DFT results

pristine Au(111), ordered monolayer of the alkyne C20H38 (R-C≡CH → RCC* + ½ H2, R = octadecyl), 2-molecule cell, 5.49 molecules/nm² by rev-vdW-DF2 (remark: without the herringbone reconstruction) → number of tail bonds in the gauche conformation 0 per cell, mean number of adsorbate–substrate bonds 2.5 per molecule, bond length ⟨r(C_mol–Au_surf)⟩ 2.24 Å
loss of H⁺ from gas-phase GaHBr⁺ leaving neutral GaBr by ωB97M-V//ωB97X-D3(BJ) (remark: not checked against measurements) → ΔE_diss(0 K) 7.03 eV
SiO2 on the polar planes of SiC (4H polytype, model 4), C atom (bonded to 3 C at 1.57 Å; 0.4 Å from the defect's centre; 3.5 Å into the 4H-SiC from the interface at the C face (000-1) of 4H-SiC) at a Si vacancy (charge +1; spin moment 1 μB; 3.9 Å into the 4H-SiC from the interface at the C face (000-1) of 4H-SiC) in a stack by HSE06 hybrid DFT (remark: one small model of the interface; atoms move off their sites) → IAO partial charge on C in the ground state -0.04 e
Si22C22O33H66 model of organosilicate glass (SiCOH) with a methyl-to-silicon ratio of 1, one Ar atom, at the migration bottleneck of one glass model, centred 1.66 Å from the nearest atom before gas insertion, tightest contact 2.53 Å from guest Ar to host H by PBE0-D3(BJ) on r2SCAN+rVV10 geometries (remark: not checked against measurements; the glass is a bond-switching model; the gas only turns or shifts at the saddle; one of the path's saddles is unconfirmed, so the barrier may be too low) → energy barrier for permeation from the gas phase to the highest saddle point on the most favourable path through the glass 0.31 eV, overall diffusion barrier along the optimal minimum-energy path (MEP) through the glass, referenced to the lowest-energy site 0.45 eV
the reaction Ta(CH3)Br4* + H* → TaBr4* + CH4* on Al-terminated Al3Ta(110) by rev-vdW-DF2 (remark: this method missed its lab check; a lower minimum lies just before the saddle) → activation energy relative to the separately adsorbed reactants 0.45 eV
interstitial H2 in amorphous In-Zn-O (In:Zn = 1:5), average over sites adjacent to voids by HISS + transition-state theory with r2SCAN prefactors (remark: a learned potential made the glass; not checked against measurements) → log10(Γ/s⁻¹) for H2 site-to-site hopping via the lowest barrier, q = 0, T = 100 °C 2.5, log10(Γ/s⁻¹) for H2 site-to-site hopping via the lowest barrier, q = 0, T = 250 °C 5.3, log10(Γ/s⁻¹) for H2 site-to-site hopping via the lowest barrier, q = 0, T = 400 °C 6.8
wurtzite AlN (P63mc), interstitial Mo, in the lowest form on its migration path by HSE06 hybrid DFT (remark: the supercell may bias an open shell's anisotropy; not checked against measurements) → lowest diagonal component of the elastic dipole tensor in its principal axes, for charge state +2 and a Fermi level at the valence band edge (positive if it swells the crystal) 11.2 eV, P_2 (principal elastic dipole components ordered P_1 ≤ P_2 ≤ P_3, positive = expansive), q = +2, E_F = E_VBM 20.3 eV, largest principal value of the elastic dipole tensor in charge state +2 with the Fermi level at the VBM (positive for lattice expansion) 26.8 eV
GaN, (Fe(Ga) + V(Ga)) complex, charge -3, spin 5/2, about C1 symmetry, nucleus: N with 1 Fe at 1.83 Å and 2 Ga at 1.85 to 1.86 Å, 1.83 Å from the atom with the most spin by HSE06 hybrid DFT → N_p↑ − N_p↓ in the atom's PAW sphere 0.219 electrons
vacuum-separated Hf0.5Zr0.5O2 (110) slab containing 2 cation planes and constructed from the tetragonal structure (space group P42/nmc), hkl in the 3.6 × 3.6 × 5.2 Å cell setting, plane-by-plane Hf/Zr alternation, pristine surfaces, symmetry enforced by r2SCAN+rVV10 (remark: not checked against measurements; keeps its phase only while its symmetry is held) → out-of-plane distance between metal-ion layers 1 and 2, numbered from each free surface and averaged over the two 2.582 Å
HfO2/SiO2 on Si(110), O atom (bonded to 4 Hf at 2.08 to 2.41 Å; 3.5 Å into the amorphous HfO2 from the SiO2/HfO2 interface nearest the channel's lower face) in a stack by HSE06 hybrid DFT (remark: one small model of the interface) → IAO partial charge on O in the ground state -0.78 e
W adatom on free-standing monolayer WSi2N4 by HSE06 hybrid DFT (remark: not checked against measurements) → neutral-state formation energy with body-centred cubic tungsten as the reference phase 7.64 eV
amorphous In-Ga-Zn oxide (In:Ga:Zn = 1:3:2), Ga atom (bonded to 4 O; to 6 O without the defect; 2.21 Å from the defect) at an O vacancy holding one H (charge -1; as H on metal; the missing O was bonded to 2 In, 1 Ga and 1 Zn; nearest metals In at 2.0 Å, In at 2.2 Å, Ga at 2.2 Å, Zn at 2.3 Å and Ga at 3.5 Å) by HSE06 on r2SCAN geometries (remark: such values missed their lab check; a learned potential made the glass; metals trap two of the electrons, and in HSE06 such forms are almost never as stable as charge +1) → ⁷¹Ga quadrupolar coupling constant C_Q 32.1 MHz